Computed values

C (carbon) (Fd-3m, No. 227), substitutional Ge dopant neighboring the C self-interstitial, charge +1, spin 1/2, about C1 symmetry, nucleus: Ge with 4 C at 1.78 to 1.82 Å, part of the defect, 2.38 Å from the atom with the most spin by HSE06 (remark: the isotropic part lacks core polarization) → isotropic ⁷³Ge hyperfine constant 4.22 MHz, ⁷³Ge anisotropic hf coupling A<sub>aniso</sub> (A∥ = A<sub>iso</sub> + 2A_aniso) -0.39 MHz
non-crystalline In–Ga–Zn oxide with [In]:[Ga]:[Zn] = 3:2:1, Zn atom (bonded to 4 O; 2.64 Å from the defect) at interstitial H (charge -1; as a hydroxyl; nearest metals In at 2.6 Å, Zn at 2.6 Å, In at 2.7 Å, Ga at 2.8 Å and Ga at 3.0 Å) by LAK on r2SCAN geometries (remark: such values missed their lab check; a learned potential made the glass; it may ionize in a larger cell; metals trap two of the electrons, and in HSE06 such forms are almost never as stable as charge +1) → C_Q(⁶⁷Zn) 28.8 MHz
gaseous SnCl3(hfac), name: trichloro(hexafluoroacetylacetonato)tin by G0W0@ωB97X-D3(BJ)//ωB97X-D3(BJ) (remark: not checked against measurements) → electron binding energy of occupied level 26, numbered downward from the highest with degenerate levels taken together 22.9 eV, electron binding energy of occupied level 27, numbered downward from the highest with degenerate levels taken together 24.6 eV, electron binding energy of occupied level 28, numbered downward from the highest with degenerate levels taken together 24.9 eV, electron binding energy of occupied level 29, numbered downward from the highest with degenerate levels taken together 25.3 eV, electron binding energy of occupied level 30, numbered downward from the highest with degenerate levels taken together 25.3 eV, electron binding energy of occupied level 31, numbered downward from the highest with degenerate levels taken together 25.8 eV
α-cristobalite SiO<sub>2</sub>(101) terminated by 4.9 non-geminal single silanol groups per nm², reaction O-AlMeCl* + OH → O-AlCl(OH)* + Me (ligand's substitution by a radical; following O-H* + AlMe2Cl → O-AlMeCl* + CH4; the grafted Al is bonded to one O and one OH of the surface), 1.63 nm² surface cell by transition-state theory on rev-vdW-DF2//r2SCAN+rVV10 (remark: not checked against measurements; a barrierless path may exist; the saddle may be that of another motion; the surface has already gained unpaired spins) → log10 of the rate constant in s⁻¹ from the adsorbed state at 100 °C 8.9, log10 of the rate constant in s⁻¹ from the adsorbed state at 200 °C 9.3, log10 of the rate constant in s⁻¹ from the adsorbed state at 300 °C 9.6, log10 of the rate constant in s⁻¹ from the adsorbed state at 400 °C 9.8
MFM capacitor at V = 0 (film: Pca21 HfO<sub>2</sub> (001), both electrodes: Mo (110)), 8 cation planes thick, bcc Mo strained to fit the film, abrupt single-domain model, polarization counted from cubic fluorite, with 1/2 H added for each outermost cation at its top interface, at the top electrode by PBEsol on r2SCAN+rVV10 geometries (remark: the same calculation in r2SCAN+rVV10 missed its lab check; includes any change in the interface's bonding) → change in electron Schottky barrier height on polarization reversal (P away from minus toward the electrode) -0.42 eV
IrF6 adsorbed on Al/Ir-terminated IrAl(110) precovered with 6.8 CH3 per nm², 1.02 nm² cell by rev-vdW-DF2 (remark: this method missed its lab check on clean surfaces; an adsorbed state may be short-lived) → E<sub>ad</sub> (negative = bound) -3.82 eV
fluorinated monoclinic HfO2(001), with 7.6 bridging F per nm², O atom (bonded to C) of intact adsorbed CO2, coverage 0.95 per nm² by HSE06 ΔSCF on r2SCAN+rVV10 geometries (remark: its lab check passed, but had no case like this; one of several forms of this termination; the surface is metastable, as it has a lower form; less sure, as electrons probably drifted into a level that the hole pulls down) → E<sub>B</sub>(O 1s) (adsorbate-free surface E<sub>vac</sub> = 0, calibrated to one experimental line) 541.10 eV, binding energy offset of the oxygen 1s photoemission peak from the substrate's own peak 4.62 eV
chlorine substituting for oxygen in amorphous gallium zinc oxide with Ga:Zn = 5:1, site average by r2SCAN + transition-state theory (remark: a learned potential made the glass; not checked against measurements; a lower hop is often missed; one hop doesn't show how mobile it is) → log10 of the lowest-barrier hop rate per second, charge +1, Cl moving to another site, at 100 °C -9.2, log10 of the lowest-barrier hop rate per second, charge +1, Cl moving to another site, at 250 °C -2.8, log10 of the lowest-barrier hop rate per second, charge +1, Cl moving to another site, at 400 °C 0.7
fluorine-modified monoclinic ZrO<sub>2</sub>(-111) (formerly bare, O substituted by 2 F, 6.8 per nm²), recoil ejection of ZrF from the surface, outward-normal kick to the whole ZrF group incl. shared ligands, 4 Zr-O, 3 Zr-F and 1 F-Zr bonds to the surface, Zr 2.95 Å below the highest atom, 1.33 nm² cell, 0 K by PBEsol on r2SCAN geometries (remark: not checked against measurements) → energy to remove a neutral ZrF fragment to infinity without any relaxation 20.00 eV
hexagonal lanthanum oxide, N replacing O neighboring Zr replacing La, C1-symmetric defect at the 4-fold O site, q = +3 by RPBE at r2SCAN's lattice → N-O bond distance at the defect site 1.380 Å
unfunctionalized RuAl(110), ordered monolayer of the carboxylic acid C9H18O2 (R-COOH → RCOO* + ½ H2, R = octyl), coverage 5.32 molecules nm⁻², 2 per surface cell by rev-vdW-DF2 (remark: r2SCAN+rVV10's magnetism here may be an artefact) → number of gauche defects in the tails 0 per cell, average number of bonds anchoring the adsorbate to the surface 2 per molecule, length of the bond between the molecule's oxygen atom and the surface aluminum atom 1.88 Å, mean bond length between adsorbate O and surface Ru 2.12 Å
amorphous oxide of In and Ga in the atomic ratio 1:2, O atom (bonded to 3 Ga; 2.11 Å from the defect) at an O vacancy holding one H (charge +1; as H on metal; the missing O was bonded to 1 In and 2 Ga; nearest metals Ga at 1.8 Å, Ga at 1.9 Å, In at 2.1 Å, Ga at 3.0 Å and Ga at 3.3 Å) by r²SCAN (remark: such values missed their lab check; a learned potential made the glass) → ¹⁷O quadrupole coupling C_Q (eQV_zz/h) 4.76 MHz, asymmetry η<sub>Q</sub> of the quadrupole coupling tensor 0.44
CN* on Si-precovered Ni-terminated δ-Ni<sub>2</sub>Si(100) (cell axes ordered b < a < c, 7.6 Si per nm²), surface cell area 1.05 nm² by RPBE//rev-vdW-DF2 (remark: the same calculation in rev-vdW-DF2 missed its lab check on clean surfaces) → formation energy relative to CH<sub>4</sub>(g), NH<sub>3</sub>(g) and H<sub>2</sub>(g) 3.05 eV, coverage-induced change in adsorption energy from the clean surface (positive if weaker) 0.61 eV
Al<sub>3</sub>Hf (I4/mmm, No. 139), unsupported (112) film with a thickness of 0.47 nm, made, D0₂₂ structure, 2 atomic layers by RPBE on rescaled r2SCAN geometries (remark: not checked against measurements) → per-atom excess energy E<sub>exc</sub> vs. bulk (0 K) 0.561 eV/atom, excess energy normalized by the nominal surface area at 0 K 1.21 J/m2
the reaction Si2H6* + F* → SiH3SiH2* + HF* on Si/Ti-terminated C54-TiSi2(131) (axes a < b < c) by r2SCAN+rVV10//rev-vdW-DF2 (remark: not checked against measurements; an adsorbate has partly split) → ΔE<sub>r</sub> (each adsorbed species calculated separately) 0.73 eV
Zn<sub>0.67</sub>Mg<sub>0.33</sub>O with 8.33% cation-site La doping compensated by 4.17% cation-site vacancies in the layered-hexagonal (h-BN-type) phase, layers held planar, fully relaxed, single Zn<sub>26</sub>Mg<sub>16</sub>La<sub>4</sub>O<sub>48</sub> SQS by LDA (remark: not checked against measurements) → energy relative to the wurtzite phase 73.3 meV per formula unit
clean In-adatom InN(0001)-(2×2) surface, neutral B atom on In's site, 1.30 nm² surface cell by rev-vdW-DF2//r2SCAN+rVV10 (remark: r2SCAN+rVV10 missed its lab check; includes a rearrangement of the surface) → E<sub>seg</sub>(5→adatom) (negative = favourable) 0.72 eV, surface segregation energy from the fifth atomic layer to an adatom-bearing site (negative if favourable) -1.49 eV
amorphous oxide of In and Ga in the atomic ratio 1:1, O atom (bonded to 3 Ga; 3.23 Å from the defect) at an O vacancy with one H 3.0 Å away (charge +1; as H on metal; the missing O was bonded to 2 In and 2 Ga; the metals nearest to the vacant site are In at 2.2 Å, Ga at 2.4 Å, Ga at 2.4 Å, In at 2.8 Å and Ga at 3.4 Å) by LAK on r2SCAN geometries (remark: such values missed their lab check; a learned potential made the glass) → ¹⁷O quadrupole coupling C_Q (eQV_zz/h) 4.86 MHz
amorphous oxide of In and Zn in the atomic ratio 1:5, O atom (bonded to 4 Zn at 1.92 to 1.98 Å), defect-free quenched configuration #6 by r2SCAN with semicore states (remark: such values missed their lab check; a learned potential made the glass; the sign means little, as η is near 1) → ¹⁷O quadrupole coupling C_Q (eQV_zz/h) -2.15 MHz
a 6-atom Ni cluster on β-Si3N4(10-10) with 4.5 NH2 and 4.5 NH per nm², lowest form found, unreacted with the surface by GGA-PBEsol (remark: the same calculation in r2SCAN+rVV10 missed its lab check; may include a change of the surface itself; an atom lies within the surface) → binding energy per atom relative to isolated adatoms (positive = bound) 0.99 eV
Rh (rhodium) (Fm-3m, No. 225), Ar randomly substituted for Rh, N<sub>defects</sub>/N<sub>sites</sub> = 5.8/100 by r2SCAN on PBEsol geometries → DOS at E<sub>F</sub> 1.3 states/(eV atom)
rutile GeO<sub>2</sub> (P42/mnm) with Nb/(Nb+Ge) = 2.08% (7.5×10²⁰ cm⁻³), periodic dopants in the neutral charge state, lattice vectors of the r2SCAN-relaxed undoped host, spin-orbit effects omitted by TASK on r2SCAN geometries (remark: not checked against measurements) → doping-induced valence band edge shift (aligned at the host cores) -0.010 eV, unfolded spectral weight of the valence band maximum 99 %, Nb character of the VBM 0.0 %, E<sub>v</sub>(minority spin) − E<sub>v</sub>(majority spin) -0.003 eV, CBM shift upon doping, with host-core alignment 0.103 eV, Bloch spectral weight of the CB edge 96 %
HfZrO<sub>4</sub> (HZO) (Pc, No. 7), F replacing O neighboring Y replacing Zr, polar o-phase, (001) planes stacked Hf/Zr/Hf/Zr, q = -1, spin state S = 1/2, O site with a first shell of 1 Hf + 2 Zr at d<sub>avg</sub> = 2.11 Å, local symmetry ~C1 by HSE06 (remark: this charge is never the stable one) → total fluorine spin population 0.02 electrons, total hafnium spin population 0.11 electrons, total oxygen spin population 0.28 electrons, total yttrium spin population 0.00 electrons, total zirconium spin population 0.59 electrons
bare Mo(110) surface, C atom (bonded to H and 2 C, and to Mo of the surface; C-C 1.46 to 1.47 Å, C-surface Mo 2.45 Å) of intact adsorbed (benzene)(1,3-cyclohexadiene)ruthenium, surface concentration Γ = 0.89 nm⁻² by RPBE ΔSCF on r2SCAN+rVV10 geometries (remark: its lab check passed, but had no case like this; partly dissociated, with a bond stretched by over 18%) → C 1s binding energy (referenced to the Fermi level, calibrated to one measured line) 284.43 eV
TiC (Fm-3m), Rh migration by the vacancy mechanism, on C's site, paired with a vacancy of C, rich limits set by the pure elements or spontaneous vacancies, ignoring other compounds by RPBE on r2SCAN geometries (remark: the same calculation in r2SCAN missed its lab check; diffusion in real samples may be far faster) → E<sub>a</sub> for diffusion, equilibrium c<sub>v</sub>, Ti-rich 1.88 eV, E<sub>a</sub> for diffusion, equilibrium c<sub>v</sub>, C-rich 2.38 eV
ruthenium on Ni sites in the NiAl(110) / Ta-terminated WC-type TaN(0001) coincidence interface, solute coverage 1 atom per 1.51 nm², 13:20 coincidence cell, 16.1° rotation, TaN strained 1.5% and -0.6% by r²SCAN (remark: not checked against measurements; an idealized interface, with no sites tried inside the TaN; the host has moments that may be an artifact; the conductor would break within itself first) → free-surface segregation energy E<sub>seg</sub>^FS (solute on the TaN fracture surface, referenced to a substitutional site in bulk NiAl, negative if bound) 0.73 eV
Si(CH<sub>3</sub>)<sub>3</sub>(OH)* on W(110) by RPBE//rev-vdW-DF2 (remark: the same calculation in rev-vdW-DF2 missed its lab check) → E<sub>ad</sub> (negative = bound) -0.18 eV, formation energy w.r.t. CH<sub>4</sub>(g) + SiH<sub>4</sub>(g) + H<sub>2</sub>O(g) + H<sub>2</sub>(g) 0.14 eV
NiSi (nickel monosilicide) (Pnma, No. 62), Hf in solid solution, chemical potentials bounded by the elemental phases or spontaneous vacancy formation, competing compounds not considered by optB86b-vdW on r2SCAN geometries (remark: the same calculation in r2SCAN missed its lab check; this route is in doubt) → equilibrium E<sub>a</sub> for Ni-vacancy-assisted diffusion from the ground-state site, Ni-rich 5.77 eV, equilibrium activation energy for diffusion by the Ni vacancy mechanism, relative to its most stable site (Si-rich limit) 2.83 eV
zircon-type hafnium silicate, Sn replacing Hf, charge -1, spin 1/2, about D2d symmetry, nucleus: O with 1 Si at 1.61 Å, 1 Hf at 2.08 Å and 1 Sn at 2.39 Å, 2.39 Å from the atom with the most spin, mean of 4 alike by r2SCAN on HSE06 geometries (remark: this charge is never the stable one; in a test radical the isotropic part was over 25% off the all-electron value) → isotropic hyperfine parameter a for ¹⁷O -29.1 MHz, ¹⁷O anisotropic HFCC A<sub>aniso</sub> (A∥ = A<sub>iso</sub> + 2A_aniso) -6.35 MHz
surface-fluorinated wurtzite ZnO(10-10), θ(F) = 11.9 nm⁻², ligand transfer F* + MoO2Cl2 → Cl* + MoO2FCl, which hands Cl to a top Zn atom (originally bonded to 4 F and 1 O), 1.34 nm² surface cell by transition-state theory on r2SCAN+rVV10 (remark: this method missed its lab check on barriers; a lower path may exist; other bonds change too; the surface is metastable, as it has a lower form) → lg(r/s⁻¹) per free surface site at 350 °C, starting from the gas at a pressure of 1 Torr 4.0, log10 of the rate constant (s⁻¹) from the adsorbed state at 150 °C 8.2, log10 of the rate constant (s⁻¹) from the adsorbed state at 250 °C 9.1, log10 of the rate constant (s⁻¹) from the adsorbed state at 350 °C 9.8
Ta_W substitutional defect at the (103) symmetric [010]-tilt grain boundary in C11b WSi<sub>2</sub>, area per solute atom of 1.00 nm² by RPBE (remark: not checked against measurements) → impurity segregation energy at the most favourable site with respect to a substitutional lattice site in bulk WSi<sub>2</sub> (negative = exothermic) -0.06 eV
reaction Cu(acac)2* + H* → Cu(acac)* + Hacac* on Al/Cu-terminated η2-CuAl(001) (axes b < c < a), Hacac: acetylacetone (enol), acac: acetylacetonate by RPBE//rev-vdW-DF2 (remark: the path's real top is probably higher; only an estimate, as no saddle converged) → ΔE‡ from the separately adsorbed reactants 1.59 eV